orthorhombic CdGe2ZnO4 (Imm2) by rev-vdW-DF2 => calculated band gap 0.40 eV
triclinic strontium sulfide Sr2S3 (P-1) by MGGAC => calculated band gap 2.21 eV
trigonal zirconium oxide Zr2O (P-3m1) by DFT (r2SCAN) => calculated band gap 0.00 eV
rhombohedral IrNi3Cu3Al intermetallic (R3m) by SOGGA => calculated band gap 0.00 eV
RuCo2IrRh2Al6 (Pmm2) by DFT (r2SCAN) => calculated band gap 0.00 eV
orthorhombic lanthanum lutetium phosphide LaLuP2 (Imma) by hybrid DFT (HSE06) => calculated band gap 0.00 eV
monoclinic Li2CdSiS2Se2 (C2) by hybrid DFT (HSE06) => calculated band gap 3.19 eV
monoclinic Hf2PtS2Se4 (Cm), uniaxial [001] strain of +2% by evGW0@r2SCAN => calculated band gap 1.76 eV
tetragonal Nb2AlW12 intermetallic (I4/m), [110]–[001] shear strain: +1.5% by DFT (r2SCAN) => calculated band gap 0.00 eV
rhombohedral calcium nickel oxide Ca3Ni2O6 (R-3c) by DFT-PBEsol => calculated band gap 0.39 eV
orthorhombic sodium manganese sulfide Na2MnS2 (Ibam), constrained to the Na2CoS2 lattice by DFT (r2SCAN) => calculated band gap 1.11 eV
rhombohedral platinum cobalt silicide PtCoSi4 (R-3m) by rSCAN => calculated band gap 0.00 eV
Heusler MnNi2Sb (Fm-3m), +2% uniaxial strain along [001], other dimensions held by DFT-PBEsol => calculated band gap 0.00 eV
tetragonal Nb5Ge3, ε_biax = +1% in the (100) plane by DFT (r2SCAN) => calculated band gap 0.00 eV [expt.: unstrained Nb5Ge3 (I4/mcm): band gap = 0 eV (a metal, no gap)]
orthorhombic titanium aluminum oxide TiAlO3 (Pnma) by PBEsol+DMFT => calculated band gap 0.96 eV
triclinic HfNb3In2 intermetallic (P1), (001)-plane biaxial strain: -3%, cell clamped out of plane by DFT-PBEsol => calculated band gap 0.00 eV